The etch step (*Si)2SiF2 + HF(g) → (*Si)SiF3 + *SiH (HF breaking the Si-Si back bond; once the site has reacted with 1 HF) on silicon (100)-(2×1) with a single hydrogen on each dimer atom (1.18 nm² cell) was studied in transition-state theory on HSE06-D3(BJ)//r²SCAN+rVV10 (remark: r2SCAN+rVV10 missed its lab check on barriers), where its log10 of the rate of crossing the barrier in s⁻¹ (from the gas at 1 Torr, per free site, 25 °C) equals -19.4, its log10 of the rate of crossing the barrier in s⁻¹ (from the gas at 1 Torr, per free site, 250 °C) equals -9.8, its log10 of the rate of crossing the barrier in s⁻¹ (from the gas at 1 Torr, per free site, 600 °C) equals -4.6, its log10 of the rate constant of crossing the barrier in s⁻¹ (from the adsorbed state, 25 °C) equals -13.5 and its log10 of the rate constant of crossing the barrier in s⁻¹ (from the adsorbed state, 250 °C) equals -2.6.
the gas-phase abstraction Ru(CH2CHCHCH2)(PhEt) + Cl → Ru(cyclo[C(CH2CH2)CHCHCHCHCH])(CH2CHCHCH2) + HCl (PhEt: ethylbenzene) was studied in transition-state theory with Eckart tunneling on ωB97M-V//ωB97X-D3(BJ) (remark: not checked against measurements; the pair may be trapped as a complex), where its log10 of the reaction probability per collision (100 °C, high-pressure limit) equals -1.7, its log10 of the reaction probability per collision (200 °C, high-pressure limit) equals -2.0, its log10 of the reaction probability per collision (300 °C, high-pressure limit) equals -2.2 and its log10 of the reaction probability per collision (400 °C, high-pressure limit) equals -2.3.
a-InGaZnO (In:Ga:Zn = 3:2:1) with one O atom replaced by F (at an O site originally bonded to Ga at 1.86 Å, Ga at 1.95 Å, In at 2.15 Å) was studied in HSE06 (relaxed in HSE06) (remark: a learned potential made the glass; not checked against measurements; one site in one model; includes a lasting rearrangement of the glass), where its reaction energy of filling the O vacancy (negative if favourable) (from ½F2, charge 0 when empty and +1 when filled, Fermi level at the conduction band minimum) equals -5.02 eV and its reaction energy of filling the O vacancy (negative if favourable) (from ½F2, charge +2 when empty and +1 when filled, Fermi level at the conduction band minimum) equals -4.50 eV.
the aqueous cleavage of the Si-Si bond of SiH(SiH3)2-SiH3 (a cluster model of silicon) by HF2⁻ with NH4⁺ (3 further explicit waters, etchant at 1 mol/L, its parts already together, associative path) was studied in PBE0-D3(BJ)/SMD//B3LYP-D4 (remark: this method missed its lab check; the change with temperature is unreliable), where its log10 of the Eyring rate per bond in s⁻¹ (80 °C, 1 mol/L of preassociated etchant) equals -7.5.
Within PBEsol ΔSCF on r²SCAN geometries, carbon on the nitrogen site (C_N) in boron nitride in F-43m (charge +1, atom: N with 4 B at 1.51 to 1.62 Å, 2.6 Å from the defect) (remark: such values missed their lab check; less sure, as charge may have moved towards the hole) is found to have a core-level N 1s binding-energy shift (relative to the perfect crystal) of 0.64 eV.
interstitial H in a stack of monoclinic HfO2(001) between Ti3AlC(001) electrodes (4.1 Å inside the electrode from interface 1, 7.5×10¹³ per cm²) was studied in LAK (remark: one site in one model), where its Bader charge of the H atom equals -0.97 e.
layered hexagonal (held flat) GaN with As on 8.33% of the anion sites (stress-free, Ga48N44As4 cell) was studied in r²SCAN+rVV10, where its effective coordination number of Ga equals 2.9, its mean bond length of Ga equals 1.918 Å, its effective coordination number of N equals 3.1, its mean bond length of N equals 1.909 Å, its effective coordination number of As equals 4.6 and its mean bond length of As equals 2.319 Å.
CH2CHCH2(a) → CH2CHCH(a) + H(a) on NiSi(111)-Ni/Si was studied in RPBE//rev-vdW-DF2 (remark: not checked against measurements), where its reaction energy (each species adsorbed separately) equals 0.34 eV.
a stack of α-In2Se3 (fourfold side down), α-In2Se3 (fourfold side down) and α-In2Se3 (fourfold side up) (bottom to top) in AbBcA CbBaC AcBbA stacking (sites lettered from the bottom, anions in capitals) was studied in rev-vdW-DF2 (remark: not checked against measurements; rough, as the gap is nearly or fully closed), where its valence band maximum relative to the vacuum above equals -5.226 eV and its conduction band minimum relative to the vacuum above equals -5.308 eV.
Within ωB97X-D3(BJ), gaseous PH2(OiPr)⁺ (doublet, cation of: isopropoxyphosphine) is found to have a Hirshfeld charge on the P atom of 0.55 e, a Hirshfeld charge on each lone H on the central P of 0.09 e, a Hirshfeld charge on the isopropoxo ligand of 0.28 e, a Hirshfeld spin population on the P atom of 0.65, a Hirshfeld spin population on each lone H on the central P of 0.05 and a Hirshfeld spin population on the isopropoxo ligand of 0.24.
The removal of one surface atom as SCl2(g) on single-layer MoS2 with 8.6 adsorbed Cl atoms per nm² (1.40 nm² cell) was studied in HSE06//r²SCAN+rVV10 (remark: not checked against measurements; a rebuilt layer, which a real surface needn't reach; an upper bound), where its removal energy (at the easiest site found, with any ligands taken from the surface) equals 0.94 eV.
Within r²SCAN-D4//PBE0-D3(BJ), the gas-phase reaction ReBr(CO)5 → Re(CO)5 + Br is found to have a bond dissociation enthalpy at 298 K of 295.4 kJ/mol.
the reaction consuming 2 Ru(CO)5(g) and 6 SiH2I2(g) and releasing 3 SiI4(g), 10 CO(g) and 6 H2(g) per Ru2Si3(s) formed was studied in ωB97M(2) with measured sublimation enthalpies and rev-vdW-DF2's formation energy of the solid (remark: the same calculation in ωB97M-V missed its lab check), where its reaction enthalpy at 298 K equals 1.12 eV.
Within PBE0-D3(BJ)//ωB97X-D3(BJ), the gas-phase dissociative ionization e⁻ + ZrF4(PMe3) → ZrF3(PMe3) + F⁺ + 2 e⁻ (remark: not checked against measurements) is found to have a thermochemical threshold energy at 0 K of 23.93 eV.
the aqueous cleavage of the Sn-O bond of Sn(OH)3-OSi(OH)3 (a cluster model of a silicate of Sn) by water (3 further explicit waters, in pure water, hydrolysis) was studied in r²SCAN-D4/SMD//B3LYP-D4 (remark: this method missed its lab check; includes the metal's uptake of water; the metal may hold too few waters; forms with a further bridge, which can be much lower, were left out), where its Gibbs energy of the reactant complex relative to the separated reactants (25 °C) equals -54.3 kJ/mol and its Gibbs energy of the product complex relative to the separated reactants (25 °C) equals -29.2 kJ/mol.
Within RPBE//r²SCAN+rVV10, the etch step *TiCl + *Cl → TiCl2(g) (the Ti is an adatom, and takes Cl from the terrace) on Ti(0001) + 3.4 Cl nm⁻² (terrace) (1.19 nm² cell) (remark: not checked against measurements; its electronic state is in doubt; r2SCAN+rVV10's magnetism here may be an artefact; the open-shell product is less sure) is found to have an overall barrier (largest rise from any state to a later one, desorption included) of 3.52 eV.
Within r²SCAN-D4/SMD//B3LYP-D4, the aqueous cleavage of the Al-N bond of Al(OH)2(H2O)-NHAl(OH)2(H2O) (a cluster model of AlN) by HBr (3 further explicit waters, etchant at 1 mol/L, its parts already together, an alternative to the lowest path found, a path on which the metal first binds the new group) (remark: this method missed its lab check; the metal has fewer neighbors than in many solids, so may react far more easily than its film; the metal may hold too few waters; ωB97M-V's barriers on metals are below measured ones; forms with a further bridge, which can be much lower, were left out) is found to have a Gibbs energy barrier at 25 °C (largest rise from the reactants or any minimum reached first) of 78.8 kJ/mol.
Within LDA, Lu-doped rocksalt GaN with 16.7% of the cation sites substituted (stress-free, one quasi-random Ga40Lu8N48 cell) (remark: the same calculation in r2SCAN+rVV10 missed its lab check) is found to have an energy relative to the wurtzite phase of 610.4 meV per formula unit.
The reaction HfCl4 → HfCl3* + Cl* at a full inhibitor layer of hexanethiol (bound by HexSH + OH* → C6H13S* + H2O; 4.2 per nm²), less one molecule per cell, on amorphous HfO2 with 6.7 OH/nm² (1.19 nm² cell, gas at 10 Pa) was studied in transition-state theory on optB88-vdW//r²SCAN+rVV10 (remark: not checked against measurements; an unconfirmed saddle; one patch of a glass that a learned potential made; the product can fall back, so it assumes a further step that takes 1 s; with estimated vibrations), where its log10 of the net rate per site in s⁻¹, ignoring competing reactions (150 °C) equals -10.0, its log10 of the net rate per site in s⁻¹, ignoring competing reactions (250 °C) equals -8.0 and its log10 of the net rate per site in s⁻¹, ignoring competing reactions (350 °C) equals -6.8.
Sn on Ga's site next to interstitial O in beta-Ga2O3 in C2/m (charge -1, on the O site with 3 Ga at 1.84 to 1.94 Å and the Ga site with 6 O at 1.94 to 2.07 Å, atom: Ga with 5 O at 1.86 to 1.96 Å, 2.0 Å from the defect) was studied in HSE06 ΔSCF on r²SCAN geometries (remark: such values missed their lab check, which had only other elements), where its core-level Ga 2p binding-energy shift (relative to the same site in the perfect crystal) equals -0.68 eV and its core-level Ga 2p binding-energy shift (relative to the mean over Ga's sites in the perfect crystal) equals -0.64 eV.
The reaction Hacac → C5H7O2* + H* (by C-H scission; Hacac = acetylacetone (enol)) on clean Ru(0001) (1.01 nm² cell) was studied in rev-vdW-DF2//r²SCAN+rVV10 (remark: not checked against measurements), where its reaction energy (from the separated reactants to the adsorbed products, with the surface annealed) equals -2.44 eV.
The reaction SiH3Cl(g) → SiH3* + Cl* (dissociative adsorption) at two neighbouring top atoms (bare C and bare C) on otherwise H-covered 4H-SiC(000-1) (0.98 nm² cell) was studied in transition-state theory on HSE06-D3(BJ)//r²SCAN+rVV10 (remark: r2SCAN+rVV10 missed its lab check on barriers; a spin crossing wasn't calculated; its electronic state is in doubt), where its log10 of the rate of crossing the barrier in s⁻¹ (from the gas at 1 Torr, per free site, 1100 °C) equals 2.1, its log10 of the rate of crossing the barrier in s⁻¹ (from the gas at 1 Torr, per free site, 1350 °C) equals 2.3, its log10 of the rate of crossing the barrier in s⁻¹ (from the gas at 1 Torr, per free site, 1600 °C) equals 2.4, its log10 of the rate constant of crossing the barrier in s⁻¹ (from the adsorbed state, 1100 °C) equals 10.0 and its log10 of the rate constant of crossing the barrier in s⁻¹ (from the adsorbed state, 1350 °C) equals 10.3.
Within CCSD(T)//ωB97X-D3(BJ), the reaction CF3CH2CHF2(g) + e⁻ → CF3CH2CHF(g) + F⁻(g) (parent molecule: 1,1,1,3,3-pentafluoropropane) (remark: not checked against measurements) is found to have a thermochemical threshold energy at 0 K of 1.75 eV.
Within r²SCAN on r²SCAN+rVV10 geometries, a C atom (bonded to H and 2 C; C-C 1.35 to 1.46 Å; the higher in binding energy of 2 such) of gaseous 1-isopropylcyclopentadiene (iPrCpH) (isolated molecule) is found to have a Bader charge of C (ground state) of -0.05 e and a Bader charge of C (with the core hole, counting its charge) of -1.20 e.
SiO* dissociation to O* and Si* on the Al-terminated Al3Ti(110) surface was studied in harmonic transition-state theory on optB88-vdW//rev-vdW-DF2 (remark: the same calculation in rev-vdW-DF2 missed its lab check on barriers; no saddle, as the path falls straight to the products), where its log10 of the backward rate constant in s⁻¹ (300 °C, per site at unit coverages) equals 5.7 and its log10 of the reaction probability per collision from the gas (300 °C) equals 0.0.
Within r2SCAN, an N vacancy near the interface of Si3N4 on Si(111) (3.6 Å into the amorphous Si3N4 from interface 2, at a site bonded to 3 Si) (remark: one site in one model; includes a wider rearrangement of the stack; the carrier is trapped on other atoms nearby; its rebonding leaves an atom further out short of a bond; not converged with the cell's size; the same calculation in HSE06 missed its lab check) is found to have an effective correlation energy U (charge +2) of -0.46 eV, an effective correlation energy U (charge +1) of 1.79 eV and an effective correlation energy U (charge 0) of -0.38 eV.
Within PBEsol, m-phase Hf0.5Zr0.5O2 (P21/c) with a titanium content of 6.25% of all cations (clamped to the polar phase's (001) plane at -1% biaxial strain, in its own lowest orientation, one quasi-random Hf15Zr15Ti2O64 cell) (remark: not checked against measurements) is found to have a shortest edge of the pseudocubic cell of 4.964 Å, a middle edge of the pseudocubic cell of 5.181 Å and a longest edge of the pseudocubic cell of 5.294 Å.
Within harmonic transition-state theory on optB88-vdW//rev-vdW-DF2, AlFI3(ads) → AlFI2(ads) + I(ads) on Al-terminated γ-TiAl(110) (remark: the same calculation in rev-vdW-DF2 missed its lab check on barriers) is found to have a log10 of the forward rate constant in s⁻¹ (200 °C) of 7.1, a log10 of the forward rate constant in s⁻¹ (300 °C) of 8.0, a log10 of the forward rate constant in s⁻¹ (400 °C) of 8.7 and a log10 of the backward rate constant in s⁻¹ (300 °C, per site at unit coverages) of 3.2.
Within ωB97X-D3(BJ), gaseous ZrMe4 (name: tetramethylzirconium) is found to have a Zr-C distance (center to ligand) of 2.216 Å and a C-Zr-C angle of 109 degrees.
A Ga atom (neighbours O at 1.81, 1.86, 1.86 and 1.88 Å; nearest metal In at 3.02 Å; 4.84 Å from the defect) at an O vacancy holding two H (charge +1; as H2; the missing O was bonded to 1 In, 2 Ga and 1 Zn; nearest metals Ga at 2.1 Å, Ga at 2.3 Å, In at 2.4 Å, Zn at 2.8 Å and Ga at 3.4 Å) in amorphous In-Ga-Zn-O (In:Ga:Zn = 2:3:1) was studied in r2SCAN (remark: not checked against measurements; a learned potential made the glass; this method's Ga and In couplings were 30 to 70% too small in two measured radicals; the isotropic part lacks core polarization; this form is never the stable one in HSE06), where its isotropic ⁶⁹Ga hyperfine coupling equals 97.0 MHz, its principal ⁶⁹Ga hyperfine value (smallest in size) equals 92.0 MHz, its principal ⁶⁹Ga hyperfine value (middle in size) equals 93.0 MHz and its principal ⁶⁹Ga hyperfine value (largest in size) equals 104 MHz.
Within RPBE//rev-vdW-DF2, loss of one O atom from adsorbed CO2 to the surface, forming CO* and O*, on Si-terminated WSi2(112) in the tetragonal phase is found to have an activation barrier from the adsorbed reactant of 0.60 eV and an energy of the transition state relative to the gas-phase reactant of 0.36 eV.
An ordered monolayer of the alcohol C10H5F17O (R-OH → RO* + H*, R = 1H,1H,2H,2H-perfluorodecyl, H* on a surface anion) on unmodified Cu2O (111) surface (3.23 molecules per nm², 1 per cell) was studied in r²SCAN+rVV10 on rev-vdW-DF2 geometries (remark: not checked against measurements; a non-stoichiometric surface may be more stable; protons moved, so the layer isn't quite the equation's product; includes a rearrangement of the surface), where its reaction energy per molecule (from the uncoated surface and the gas, negative if favourable) equals -2.17 eV.